Simulation summary

Task: estimate the PBEsol result for titanium monoselenide (TiSe) in P6_3/mmc, #194.
Answer: E_form -1.2 eV/atom
When TiSe (phase not stated) is measured, the formation enthalpy is -222 kJ/mol, or -1.15 eV/atom (298.15 K, provisional value, uncertainty 42 kJ/mol, phase homogeneity range uncertain, calorimetry).

Task: estimate the PBE result for Au2AgSn in P-6m2.
Answer: density of states N(E) averaged over approximately E_F ± 0.2 eV 0.443 states/eV per atom and avg. Fermi velocity v_F 8.642 10⁵ m/s